DFT results

At the PET-OMat-S (machine-learned potential) level, CoPtCu (space group I4mm, no. 107) shows a B0 of 181 GPa.
At the DFT (r2SCAN) level, rock-salt CdS shows a B0 of 83 GPa. When CdS (wurtzite, P63mc) is measured, the bulk modulus is 62 GPa (298 K).
According to Stillinger-Weber (force field), Hg7S4Se3 (space group R3m) has a B0 of 61 GPa.
According to SevenNet-l3i5 (machine-learned potential), ordered CuSn₀.₅Si₀.₅O₂ (space group P-3m1, no. 164) has a B0 of 143 GPa.
At the PET-OMAD-S (machine-learned potential) level, ordered Hf₀.₅Zr₀.₅N (space group P4/mmm, no. 123) shows a B0 of 255 GPa.
According to PET-OMat-S (machine-learned potential), In₆AlSb₇ (space group Cm, no. 8) has a B0 of 41 GPa.
At the DFT (LDA) level, Li₂Y (space group Fd-3m, no. 227) shows a B0 of 28 GPa.
According to GFN1-xTB (tight binding), ordered Sn₀.₂₅Si₀.₇₅ (space group P-4m2, no. 115) has a B0 of 80 GPa.
At the LAK level, Nb (space group Im-3m, no. 229) shows a B0 of 159 GPa. In the lab, it shows a bulk modulus of 170.2 GPa (298 K, isothermal).
At the DFT-PBEsol level, wurtzite InN (space group P63mc) shows a B0 of 136 GPa. When it is measured, the bulk modulus is 125 GPa (wurtzite, X-ray diffraction).
According to PET-OMAD-S+D3(BJ) (machine-learned potential), ordered In₀.₂₅Ga₀.₇₅Se₀.₅S₀.₅ (space group P3m1, no. 156) has a B0 of 39 GPa.
According to DFT (r2SCAN), HfTaGe₂ (space group P4/mmm, no. 123) has a B0 of 143 GPa.